DFT results

SiO2(101) (α-cristobalite, single SiOH: 4.9 nm⁻²), surface O atom (bonded to H, and to Si of the adsorbate; accepting an H bond from O, donating an H bond to O; 0.9 Å above the adsorbate-free surface's top heavy atom) beside reacted SiH2 (turned into H3OSi (with OH from the slab, on Si)), adsorbed at a surface density of 0.61 × 10¹⁴ per cm² / r²SCAN ΔSCF on r²SCAN+rVV10 geometries (remark: its lab check passed, but had no case like this; other products may be lower) / core-level O 1s binding energy (from the vacuum level of the adsorbate-free surface, calibrated to one measured line) 538.17 eV / core-level O 1s binding-energy shift (relative to the substrate's own line) 0.20 eV / initial-state part of the O 1s shift (relative to the substrate's own line) 0.01 eV / final-state (screening) part of the O 1s shift (relative to the substrate's own line) 0.19 eV
surface-fluorinated (-111)-oriented monoclinic HfO2 (fluorine areal density 18.3 nm⁻²), O atom (bonded to H and C; donating an H bond to F) of intact adsorbed acetic acid, adsorbed at a surface density of 0.76 × 10¹⁴ per cm² / r²SCAN ΔSCF on r²SCAN+rVV10 geometries (remark: its lab check passed, but had no case like this; the surface is metastable, as it has a lower form; a bond of the surface opens) / core-level O 1s binding energy (from the vacuum level of the adsorbate-free surface, calibrated to one measured line) 540.66 eV / core-level O 1s binding-energy shift (relative to the substrate's own line) 2.83 eV / initial-state part of the O 1s shift (relative to the substrate's own line) 1.10 eV / final-state (screening) part of the O 1s shift (relative to the substrate's own line) 1.73 eV